Calculated properties

r²SCAN+rVV10 predicts that La5CuBi3 (P63/mcm) has a calculated density of 8.22 g/cm3, an energy above the lowest-energy combination of other phases of 29 meV/atom, an energy of cohesion of 4.56 eV per atom and a total density of states (TDOS) at EF of 0.79 per eV per atom. DFT-r2SCAN gives CaTa3H6 (P-4m2) a calculated density of 9.96 g/cm3, an energy above the lowest-energy combination of other phases of 58 meV/atom, an energy of cohesion of 4.28 eV per atom and a total density of states (TDOS) at EF of 0.15 per eV per atom. DFT-r2SCAN gives CuZn2ScS4 (R3m) a calculated density of 3.96 g/cm3, an energy above the lowest-energy combination of other phases of 82 meV/atom and an energy of cohesion of 3.99 eV per atom. r²SCAN+U gives BaAgCoF6 (F-43m) a calculated density of 5.64 g/cm3 and an energy above the lowest-energy combination of other phases of 24 meV/atom. r²SCAN+U predicts that Li2MgMnO4 (C2/m) has a calculated density of 3.76 g/cm3 and an energy above the lowest-energy combination of other phases of 31 meV/atom. Experimentally, LiGe (I41/a) has a density of 3.75 g/cm³. DFT-r2SCAN predicts that LiGe (P2/m) has a calculated density of 4.25 g/cm3, an energy above the lowest-energy combination of other phases of 51 meV/atom, an energy of cohesion of 2.98 eV per atom and a total density of states (TDOS) at EF of 0.23 per eV per atom. DFT-r2SCAN gives Tl5Se4 (P-3m1) a calculated density of 8.48 g/cm3, an energy above the lowest-energy combination of other phases of 35 meV/atom, an energy of cohesion of 2.65 eV per atom and a total density of states (TDOS) at EF of 0.31 per eV per atom. DFT-r2SCAN gives LiAg2 (I4/mmm) a calculated density of 7.62 g/cm3, an energy above the lowest-energy combination of other phases of 24 meV/atom, an energy of cohesion of 2.55 eV per atom and a total density of states (TDOS) at EF of 0.26 per eV per atom. Experiment gives BaHCl (P4/nmm) a density of 4.08 g/cm³ (PbClF type, 298 K). vdW-DF-cx predicts that BaHCl (P4/nmm) has a calculated density of 4.29 g/cm3 and an energy above the lowest-energy combination of other phases of -41 meV/atom. r²SCAN+rVV10 predicts that Rb2ZrAs2 (Ibam) has a calculated density of 3.77 g/cm3, an energy above the lowest-energy combination of other phases of 8 meV/atom and an energy of cohesion of 3.60 eV per atom. r²SCAN+rVV10 predicts that BaAgGa (P-6m2) has a calculated density of 6.13 g/cm3, an energy above the lowest-energy combination of other phases of 83 meV/atom, an energy of cohesion of 3.15 eV per atom and a total density of states (TDOS) at EF of 0.66 per eV per atom. DFT-r2SCAN predicts that LiZn2AlTe4 (I-4) has a calculated density of 4.82 g/cm3 and an energy of cohesion of 2.85 eV per atom.